Computed values

Task: estimate the HSE06 on r²SCAN geometries result for a Ga atom (neighbours O at 1.88, 1.90 and 1.90 Å; nearest metal Ga at 2.66 Å; 1.44 Å from the defect) at an O vacancy with one H 3.0 Å away (charge 0; as a hydroxyl; the missing O was bonded to 1 In and 2 Ga; the metals nearest to the vacant site are Ga at 1.4 Å, In at 1.7 Å, Ga at 1.7 Å, Ga at 3.3 Å and Ga at 3.4 Å) in amorphous In-Ga-Zn oxide (In:Ga:Zn = 1:4:1) (remark: a learned potential made the glass; it may ionize in a larger cell).
Answer: s contribution to the local spin moment in the PAW sphere -0.009 electrons, p-orbital spin population in the atom's PAW sphere 0.017 electrons and d-projected spin population within the atomic PAW sphere 0.021 electrons

Q: What does PBE0-D3(BJ)/SMD//B3LYP-D4 give for Mo–N bond breaking by HF2⁻(aq) in the MoO2(OH)-NHMoO2OH cluster model of an oxidized Mo nitride surface (3 additional explicit waters, etchant concentration 1 mol/L, via initial coordination of the entering group to the metal) (remark: this method missed its lab check; another path, with a much lower barrier, may be taken instead; the metal has fewer neighbors than in many solids, so may react far more easily than its film; the metal may hold too few waters; ωB97M-V's barriers on metals are below measured ones; forms with a further bridge, which can be much lower, were left out)?
A: The overall free-energy barrier ΔG‡ (25 °C, largest climb from the reactants or any earlier minimum) is 25.7 kJ/mol and the log10(k_Eyring/s⁻¹) per bond at 25 °C with 1 mol/L etchant is 8.3.

Q: What does DFT (r2SCAN) give for an N vacancy near the interface of SiO2 on Si3N4 (model 2) (within a-Si3N4, 2.2 Å beyond interface 2, first shell of 3 Si) (remark: one site in one model; a metastable level in HSE06; the same calculation in HSE06 missed its lab check)?
A: The Et − Ev (+1/0), a-Si3N4 is 2.34 eV and the Et − Ev (0/-1), a-Si3N4 is 2.04 eV.

Task: estimate the hybrid DFT (HSE06) result for Ir_{Al} in alpha-aluminium oxide (charge -3, spin 1/2, about C1 symmetry, nucleus: O with 4 Al at 1.84 to 2.02 Å, 2.76 Å from the atom with the most spin) (remark: this charge is never the stable one).
Answer: p-orbital spin population in the atom's PAW sphere 0.043 electrons

Q: What does DFT (r2SCAN) give for an O atom (bonded to 1 Ga and 3 Zn; 3.16 Å from the defect) at an O vacancy (charge +2; the missing O was bonded to 4 Zn; nearest metals Zn at 1.9 Å, Zn at 2.0 Å, Zn at 2.3 Å, Zn at 2.4 Å and Ga at 2.9 Å) in amorphous Ga-Zn-O with Ga:Zn = 1:5 (remark: not checked against measurements; a learned potential made the glass; without the cell's charged background, about 0.2 eV higher per unit of positive charge; with the core hole its sign may differ)?
A: The initial-state oxygen 1s core-electron binding energy minus its mean value in the film without defects is 0.19 eV and the ΔEB(O 1s, initial state) with respect to the same site in the defect-free cell is -0.03 eV.

Q: What does CCSD(T)//ωB97X-D3(BJ) give for the gas-phase dissociative ionization e⁻ + Sb(tBu)Cl2 → SbCl2 + tBu⁺ + 2 e⁻ (remark: not checked against measurements)?
A: The thermochemical threshold at 0 K is 9.12 eV.

Task: estimate the PBE0-D3(BJ) on r²SCAN+rVV10 geometries result for one NH3 molecule in GeO2 (amorphous) (most stable location in one simulation box, center-to-nearest-atom distance in undisturbed glass: 2.58 Å, shortest contact: N···Ge 2.02 Å) (remark: not checked against measurements; a learned potential made the glass).
Answer: ΔE_sol (free gas → dissolved state, negative if exothermic) -1.75 eV

Q: What does ωB97M-V/SMD//B3LYP-D4 give for wet-etch cleavage of the Ge–O bond of Ge(GeH3)2(OH)–OGeH3 (Ge native-oxide cluster model) by HF(aq) (3 additional explicit H₂O, etchant at 1 mol L⁻¹, associative reaction path) (remark: this method missed its lab check)?
A: The reactant-complex free energy at 25 °C, referenced to the free reactants is 14.4 kJ/mol, the free energy of TS1 (Ge–F formation with H transfer) relative to the isolated reactants at 25 °C is 50.2 kJ/mol, the free energy ΔG of the reaction intermediate referenced to infinitely separated reactants (adduct, 25 °C) is 13.6 kJ/mol, the G_rel(TS2) at 25 °C (Ge–O bond rupture, isolated reactants = 0) is 15.0 kJ/mol and the G_rel of the product complex (25 °C, reference: infinitely separated reactants) is 6.6 kJ/mol.

Q: What does DFT (r2SCAN) give for Li_{Ga}-Mg_{Ga} in wurtzite gallium mononitride (energetically preferred configuration in each charge state) (remark: not checked against measurements)?
A: The lowest eigenvalue of the elastic dipole tensor in charge state -1, with the Fermi level at the VBM (positive for lattice expansion) is 3.6 eV, the P2 (principal elastic dipole components ordered P1 ≤ P2 ≤ P3, positive = expansive), q = -1, EF = E_VBM is 5.9 eV and the largest eigenvalue of the defect force-dipole tensor at charge -1, with the Fermi level at the valence band edge (positive when the defect expands the lattice) is 8.4 eV.

Q: What does BEEF-vdW on rescaled rev-vdW-DF2 geometries give for the oxygen atom adsorbed on the Co/Si termination of CoSi2(110) (most favorable site, 1.2 O atoms nm⁻²) (remark: the same calculation in rev-vdW-DF2 missed its lab check on pure metals)?
A: The reaction energy for H2O(g) → O(ads) + H2(g) (negative if exothermic) is -1.21 eV.

Q: What does hybrid DFT (HSE06) give for interstitial O near the interface of amorphous HfO2 on amorphous In3GaZn2O8 (0.3 Å into the amorphous In3GaZn2O8 from interface 2, bonded to 1 Hf + 1 In + 1 O at charge 0, bonded to 2 Hf + 1 In at charge -2, Fermi level at the VBM of amorphous In3GaZn2O8, against O2 molecules) (remark: one site in one model; its depth differs with its charge; not checked against measurements)?
A: The formation energy (q = -2) is 5.17 eV.

Task: estimate the DD-PBE0 result for the F_O defect in a-In-Ga-Zn-O with a cation ratio of In:Ga:Zn = 1:1:4 (O site originally coordinated by three Zn at 1.87, 1.92 and 1.93 Å and one In at 2.24 Å) (remark: a learned potential made the glass; not checked against measurements; one site in one model).
Answer: Fermi level, counted upwards from the conduction band minimum, at which the ion takes two electrons and parts into a neutral O vacancy and a distant ion (charge +1) -0.24 eV